LAK on r2SCAN geometries predicts that an In atom (bonded to 6 O; 3.62 Å from the defect) at interstitial H (charge -1; as H on metal; nearest metals Ga at 1.7 Å, Zn at 1.8 Å, Ga at 2.5 Å, In at 2.9 Å and In at 3.2 Å) in amorphous InGaZnO$_{4}$ quenched at 3 K/ps (remark: such values missed their lab check, which had only other elements; a learned potential made the glass; usually not the lowest form at this charge) has a ¹¹⁵In quadrupole coupling C_Q (eQV_zz/h) of -228 MHz. DFT-r2SCAN gives an In atom (bonded to 6 O; 2.69 Å from the defect) (the lower in coupling of 2 such) at interstitial H (charge +1; as a hydroxyl; nearest metals Zn at 2.2 Å, Ga at 2.5 Å, In at 2.7 Å, In at 2.7 Å and In at 2.7 Å) in amorphous In-Ga-Zn oxide (In:Ga:Zn = 5:1:3) (remark: such values missed their lab check, which had only other elements; a learned potential made the glass; the structure isn't a minimum in HSE06; the sign means little, as η is near 1) a ¹¹⁵In quadrupole coupling C_Q (eQV_zz/h) of 95 MHz and an asymmetry parameter η of the electric field gradient tensor of 1. r2SCAN+rVV10//rev-vdW-DF2 predicts that *Ir(CH$_{2}$CHCH$_{2}$)(CO)$_{3}$ + *H → *Ir(CO)$_{3}$ + *CH$_{3}$CHCH$_{2}$ on the mixed Al/Ir-terminated IrAl(110) surface (remark: this method puts whole depositions too far uphill) has a reaction energy at infinite separation of the adsorbed species of -0.17 eV. optB88-vdW//r2SCAN+rVV10 predicts that the reaction O-[C5H13O2Si]* + Hf(OtBu)4 → O-Hf(OtBu)3* + [C5H13O2Si]OtBu (Hf(OtBu)4 = tetrakis(tert-butoxo)hafnium) at a full inhibitor layer of trimethoxy(propyl)silane (bound by Si(nPr)(OMe)3 + H* → SiC5H13O2* + CH4O; 2.8 per nm²), less one molecule per cell, on a-SiO$_{2}$ (4.1 OH/nm²) (in-plane cell area 1.45 nm²) (remark: not checked against measurements; one patch of a glass that a learned potential made; the separated products may be too high; the slab has a lower form) has a reaction energy from the separated reactants to the separated products of -0.59 eV. HISS gives Zn on Si's site in diamond cubic Si (Fd-3m) (net spin 1 μB at charge -1 and 0 μB at charge -2) (remark: this level is far from its measurements) a ΔQ (-1/-2) of 1.52 amu^½ Å and a peak atomic displacement for the -1/-2 charge-state pair of 0.12 Å. HSE06 + Boltzmann transport with a constant relaxation time predicts that CaMgPd (No. 62) (after r2SCAN structural relaxation, unit cell with b < a < c) (remark: the same calculation in r2SCAN missed its lab check on Hall coefficients for a constant mean free path) has an ordinary R$_{H}$ (B ∥ a, B → 0, 295 K) of -1.93 ×10⁻¹⁰ m³/C, an initial slope dρ_H/dB of the ordinary Hall resistivity for B ∥ b at 295 K (negative if electron-like) of -0.095 ×10⁻¹⁰ m³/C, a weak-field ordinary Hall constant at 295 K for a c-axis field (positive if hole-like) of -0.845 ×10⁻¹⁰ m³/C and a direction-averaged ordinary low-field Hall coefficient R$_{H}$ at 295 K (negative for electrons) of -0.957 ×10⁻¹⁰ m³/C. DFT-r2SCAN gives an O atom (bonded to 2 In and 2 Zn; 3.57 Å from the defect) at interstitial H (charge +1; as a hydroxyl; nearest metals Zn at 2.5 Å, In at 2.6 Å, Zn at 2.6 Å, Zn at 2.6 Å and Zn at 2.6 Å) in In-Zn-O in the amorphous phase (In:Zn at. ratio 1:3) (remark: such values missed their lab check; a learned potential made the glass; the sign means little, as η is near 1) a ¹⁷O QCC (C_Q) of -1.54 MHz and an asymmetry parameter η of the electric field gradient tensor of 0.96. r2SCAN+rVV10 gives pyridine adsorbed on fluorinated bixbyite In2O3(111), with 3.4 bridging F per nm² (not dissociated, surface concentration 0.56E14 cm-2) a deformation energy of the surface of 0.24 eV, an adsorbate deformation energy of 0.03 eV, an interaction energy of the deformed adsorbate and surface of -1.78 eV and a nonlocal correlation contribution to the adsorption energy (dispersion) of -0.45 eV. r2SCAN + T-matrix and Boltzmann transport gives a fluorine-for-oxygen substitution in α-beryllium monoxide (defects of charge +1, no scattering by free electrons or holes, mean over crystal directions) (remark: this method missed its lab check on dopants that give free carriers; the defect's scattering is probably a little low) a defect concentration for a 10% reduction in lattice thermal conductivity at 300 K of 1.9e+19 cm⁻³ and a defect concentration for a 50% reduction in lattice thermal conductivity at 300 K of 2.5e+20 cm⁻³. rev-vdW-DF2 gives CH$_{3}$NC(CH$_{3}$)(O)NCH$_{3}$_ads on ruthenium (10-15) (remark: this method missed its lab check) a formation energy relative to CH$_{4}$(g), NH$_{3}$(g), H$_{2}$O(g) and H$_{2}$(g) of 2.50 eV. r2SCAN+rVV10 predicts that a free-standing (110) film of 3 cation layers cut from polar orthorhombic (Pca21) HfO2 (polar axis c, bare) (remark: not checked against measurements; it may have no barrier to the lower form; only metastable) has an average nearest-neighbour bond length in cation plane 1 counted inwards from the surface (mean of upper and lower faces) of 2.046 Å and an average nearest-neighbour bond length in cation plane 2 counted inwards from the surface (mean of upper and lower faces) of 2.133 Å. ωB97M-V/SMD//B3LYP-D4 gives aqueous-phase scission of the germanium–silicon bond in Ge(SiH$_{3}$)(OH)$_{2}$-SiH$_{3}$ (a molecular model for SiGe) by the NH$_{2}$O⁻ ion (explicit solvation by 3 further H2O, 1 mol dm⁻³ etchant, by an associative mechanism) (remark: this method missed its lab check; the change with temperature is unreliable; ωB97M-V's barriers for Ge and SiGe are far above those from measured etch rates) a ΔG‡(80 °C, largest rise from reactants or any earlier minimum) of 82.3 kJ mol⁻¹ and a lg(k/s⁻¹) per bond from Eyring theory at 80 °C and c(etchant) = 1 mol/L of 0.7. HSE06 on r2SCAN geometries predicts that an In atom (bonded to 5 O at 2.11 to 2.23 Å) in In-Ga-Zn oxide (amorphous, 3:1:1 metal atomic ratio) (pristine, quenched model 3) (remark: such values missed their lab check, which had only other elements; a learned potential made the glass) has a ¹¹⁵In quadrupole coupling C_Q (eQV_zz/h) of 191 MHz. DFT-r2SCAN predicts that the Cl impurity in a Σ5(001) twist boundary of FCC Rh (taking the place of rhodium atoms, 2.77 solute atoms per square nanometre) has a minimum Cl-Rh distance of 2.26 Å, a Bader partial charge on the Cl solute of -0.40 e and a segregation-induced normal expansion of the grain boundary, relative to the undecorated boundary of 0.07 Å. PBEsol ΔSCF on HSE06 geometries gives an O atom (bonded to 3 Hf at 2.06 to 2.11 Å; 5.3 Å into the amorphous HfO2 from the interface) in a stack of model 2 of the amorphous HfO$_{2}$/amorphous SiO$_{2}$ heterostructure (remark: atoms' shifts narrowly missed their lab check; one small model of the interface) an oxygen 1s binding energy minus its average over the interior of the amorphous HfO$_{2}$ layer of 0.00 eV, an initial-state shift ΔE$_{B}$ of the O 1s level relative to its mean in the interior of the amorphous HfO$_{2}$ of -0.05 eV and a screening contribution to the O 1s binding energy shift relative to the average in the amorphous HfO$_{2}$ interior of 0.05 eV. B2GP-PLYP-D3(BJ)//ωB97X-D3(BJ) predicts that the gas-phase dissociation Htfac → CF3C(OH)CHCO + CH3 (parent molecule: trifluoroacetylacetone (enol)) (remark: not checked against measurements) has a BDE at 0 K of 3.76 eV.